Formula; System; Theory; Remark; E_vac − E_VBM [eV]
Sn₂GeMgO₄; atomically thin sheet; DFT-PBE; doubtful; 4.58
ZrPtSe₂Te₂; atomically thin sheet; DFT-PBEsol; doubtful; 4.70
thallous oxide; atomically thin sheet, +3% biaxial strain in its plane; HSE06@PBE; -; 5.29
ordered MoSe₀.₅Te₁.₅; atomically thin sheet, -0.5% uniaxial strain in its plane, at right angles to a shortest lattice vector; optB88-vdW; doubtful; 5.04
ordered W₀.₅Mo₀.₅Se₂; atomically thin sheet; hybrid DFT (HSE06); -; 5.64
ordered WSe₁.₅Te₀.₅; atomically thin sheet; DFT-PBE; doubtful; 4.75
Ge₂PBr; atomically thin sheet, +1% biaxial strain in its plane; HSEsol; -; 5.87
copper tungsten sulfide; atomically thin sheet, +4% biaxial strain in its plane; WC; -; 5.75
Sb₂Ge₂S₅; atomically thin sheet; HSEsol; -; 5.89
germanium phosphide; atomically thin sheet, -1.2% biaxial strain in its plane; PW91; -; 5.52
In₃GaSe₃S; atomically thin sheet, +2.4% biaxial strain in its plane; DFT-PBE; -; 5.90
WMoTe4; sheet, +1.5% uniaxial strain in its plane, at right angles to a shortest lattice vector, other dimensions held; HSE06@PBE; -; 4.90
SnSSe; atomically thin sheet, +2.4% biaxial strain in its plane; HSE06@PBE; doubtful; 6.72
Sb₂OTe₂; atomically thin sheet, +1.5% biaxial strain in its plane; PBE+D3(BJ); -; 4.71
lead monoxide; atomically thin sheet, +2% uniaxial strain along a shortest lattice vector, other dimensions held; DFT-PBEsol; -; 4.63
BiSbTe₃; atomically thin sheet; DFT-PBEsol; -; 5.12